Calculated properties

When TaWZr2C4 (R-3m) is calculated with PET-MAD-S 1.6 (machine-learned potential), the compression modulus is 246 GPa.
When RuMnIr6 (P4/mmm) is calculated with PET-OMat-S (machine-learned potential), the VRH shear modulus G is 192.8 GPa, the Hill-averaged Young's modulus is 469.1 GPa, the maximum zone-centre vibrational frequency of the computational cell is 235.6 cm⁻¹, the polycrystalline Poisson's ratio ν (Hill average) is 0.217, the v_L (polycrystal) is 5.271 km s⁻¹ and the polycrystalline transverse sound velocity is 3.170 km s⁻¹.
When Hf3Ru4Zn (R-3m) (+1% biaxial strain in the (0001) plane) is calculated with HSE06, the volume per atom is 16.1 Å^3/atom.
We ran DSH on CaSbO3 (C2/m) (on the lattice of SrSbO3) and found that its calculated minimum direct energy gap is 3.499 eV.
We ran r2SCAN on MnSe (manganese(II) selenide) (P63/mmc) (remark: not the ground state; doubtful: it relaxed to a cell whose proportions differ from the given one's by over 8%) and found that its VRH shear modulus G is 29.61 GPa, its Hill-averaged Young's modulus is 78.31 GPa, its c11 is 115.6 GPa, its c12 is 55.86 GPa, its c13 is 45.15 GPa and its c33 is 137.7 GPa.
We ran HSEsol on TiRh (Pmma) and found that its D(E) averaged from about 0.4 eV below to about 0.4 eV above E_F is 0.627 states/eV per atom.
We ran DD-r2SCANH on HfOSe (P4/nmm) and found that its calculated bandgap is 1.75 eV.
When Na4Li4HfZrO8 (P-1) is calculated with r2SCAN, the ΔH_f is -2.59 eV atom⁻¹.
When Zr2Co2Au (Immm) is calculated with EAM (force field) (remark: doubtful: it relaxed to a cell whose proportions differ from the given one's by over 8%), the volume per atom is 17.1 Å^3/atom.
When BeCd4S5 (I-4) (+0.75% biaxial strain in the (001) plane) is calculated with PBEsol, the harmonic mean of the directional hole effective masses is 0.398 m₀, the E(ε) − E(0) is 0.430 meV/atom and the average in-plane normal stress (+ tensile, − compressive) is 0.484 GPa.
When NbZn2 (I4/mmm) is calculated with PET-OMat-S (machine-learned potential) (remark: without LO-TO splitting), the highest Γ-point phonon frequency is 194 cm⁻¹.
When BaAgNiAl5 (C2/m) is calculated with PBEsol, the volume per atom is 19.1 Å^3/atom.
When MnFe3Co3Pt (Pmm2) (+0.8% biaxial strain in the (010) plane) is calculated with r2SCAN, the net magnetic moment μ is 2.26 μ_B/atom.
We ran r2SCAN on HfTa2Si2 (P4/mbm) and found that its D(E) averaged from about 0.2 eV below to about 0.2 eV above E_F is 0.189 states/eV per atom.
When LiSbO2 (P21/m) is calculated with HSE06+D3, the volume per atom is 14.3 Å^3/atom.
We ran PET-OMAD-S (machine-learned potential) on Rh5Cu2 (Immm) (-1.2% uniaxial strain along [001]) and found that its volume per atom is 12.9 Å^3/atom.